Computed values

LDA gives a neutral native As interstitial in thallium arsenic selenide in R3m, #160 (28-atom cell, chemical potentials of the pure elements) (remark: doubtful: it includes the strain energy of another functional's geometry) a formation enthalpy of 0.8 eV.
LDA gives neutral antisite Sn on the Si sublattice in Si1 Sn7 in P4̄3m, #215 (in the tin-rich limit, using a cell of 32 atoms) a formation enthalpy of 0.0 eV.
MACE-MPA-0+D3(BJ) (machine-learned potential) predicts that a neutral Te monovacancy in S1 Se2 Te1 W2 in P3m1, #156 (24-atom cell, chemical potentials of the pure elements) has a formation enthalpy of 1.3 eV.
RPBE gives a neutral Al vacancy (next to 2 As and 2 Sb) in GaAl4As3Sb2 in Cm (30-atom cell, from the pure elements) (remark: doubtful: it includes the strain energy of another functional's geometry) a formation enthalpy of 2.4 eV.
In the lab, Au (Fm-3m) shows a vacancy formation energy of 1 eV (average of experimental values). PBE gives a neutral Au vacancy in Au in Fm-3m (27-atom cell, from the pure elements) a formation enthalpy of 0.4 eV.
PBE gives a neutral Pb vacancy (site 1 of 3) in Pb5CdTe6 in P-1 (24-atom cell, from the pure elements) a formation enthalpy of 1.9 eV.
LDA predicts that a neutral W monovacancy (site 1 of 2) in Mo1 N2 W1 in P3m1, #156 (32-atom cell, chemical potentials of the pure elements) has a formation enthalpy of 0.7 eV.
r²SCAN predicts that a neutral O vacancy in ThHf2O6 in P-31m (27-atom cell, from the pure elements) (remark: doubtful) has a formation enthalpy of 7.2 eV.
rVV10 gives a neutral Se vacancy in NbWSe2Te2 in P-6m2 (24-atom cell, from the pure elements) a formation enthalpy of 3.5 eV.
r²SCAN predicts that neutral interstitial O in N3 Ta1 Ti1 W1 in P3m1, #156 (24-atom cell, chemical potentials of the pure elements) has a formation enthalpy of 3.6 eV.
PBEsol predicts that a neutral Li interstitial in cubic BaF2 in Fm-3m (24-atom cell, F-rich) has a formation enthalpy of 1.9 eV.
PBEsol gives neutral interstitial Li in Ba2 Hf1 O6 Zr1 in P4/mmm, #123 (30-atom cell, chemical potentials of the pure elements) a formation enthalpy of 1.7 eV.
SevenNet-0 (machine-learned potential) predicts that a neutral Sb vacancy (site 3 of 3) in InSb3Te6 in Cm (30-atom cell, from the pure elements) (remark: doubtful: it includes the strain energy of another functional's geometry) has a formation enthalpy of 0.9 eV.
PET-OMat-S (machine-learned potential) predicts that a neutral C monovacancy (site 2 of 2) in Al2 C3 Zr5 in R3̄m, #166 (30-atom cell, chemical potentials of the pure elements) has a formation enthalpy of 2.8 eV.
PBE+D3 gives a neutral N monovacancy (site 6 of 8) in Al3 In5 N8 in Cm, #8 (32-atom cell, chemical potentials of the pure elements) (remark: doubtful: it includes the strain energy of another functional's geometry) a formation enthalpy of 3.4 eV.
PBE gives a neutral Mn vacancy in ilmenite-type MnNiO3 in R-3 (40-atom cell, from the pure elements) a formation enthalpy of 5.9 eV.
MS2 predicts that neutral interstitial H in Ge1 O4 Sn1 in P3̄m1, #164 (24-atom cell, chemical potentials of the pure elements) (remark: doubtful: it includes the strain energy of another functional's geometry) has a formation enthalpy of 0.0 eV.
r2SCAN+rVV10 predicts that a neutral Ge monovacancy (next to 4 Ge) in Ge1 Si1 in P3m1, #156 (in the germanium-rich limit, using a cell of 24 atoms) (remark: doubtful: it includes the strain energy of another functional's geometry) has a formation enthalpy of 3.0 eV.
LAK predicts that neutral antisite Al on the Cu sublattice (site 2 of 3) in Al6 Cu3 Pt1 in P3m1, #156 (30-atom cell, chemical potentials of the pure elements) (remark: doubtful: it includes the strain energy of another functional's geometry) has a formation enthalpy of 1.5 eV.
SevenNet-l3i5 (machine-learned potential) predicts that a neutral B monovacancy in Al1 B1 N2 in Cm, #8 (32-atom cell, chemical potentials of the pure elements) (remark: doubtful: it includes the strain energy of another functional's geometry) has a formation enthalpy of 6.4 eV.
MACE-MPA-0 (machine-learned potential) predicts that a neutral Sn interstitial in SnSb2Te4 in R-3m (28-atom cell, from the pure elements) (remark: doubtful: it includes the strain energy of another functional's geometry) has a formation enthalpy of 1.2 eV.
PBEsol gives a neutral Ba monovacancy (site 1 of 2) in Ba3 Ca1 O9 Ru2 in P3̄m1, #164 (30-atom cell, chemical potentials of the pure elements) a formation enthalpy of 6.6 eV.
PET-OMat-S (machine-learned potential) predicts that neutral antisite Pb on the S sublattice (5-fold site) in Pb1 S2 Sn1 in Amm2, #38 (24-atom cell, chemical potentials of the pure elements) has a formation enthalpy of 2.3 eV.
LDA gives a neutral Ni monovacancy in nickel cobalt sulfide in I4₁/amd, #141 (28-atom cell, chemical potentials of the pure elements) (remark: doubtful: it includes the strain energy of another functional's geometry) a formation enthalpy of 1.8 eV.